compound; case; functional; signed vertical distance of Nb above the clean slab's top atoms [Å]; Nb off-centering distance [Å]; nearest-neighbor Nb–Si distance [Å]; nearest-neighbor Nb–Ti distance [Å]; QTAIM charge of Nb [e]; largest host-lattice atomic displacement u_max [Å]
Nb in place of one Ti atom 2.8 Å below the Si/Ti-terminated C54-TiSi2(131) surface; axes a < b < c; rev-vdW-DF2; -2.82; 0.00; 2.58; 3.12; 0.72; 0.05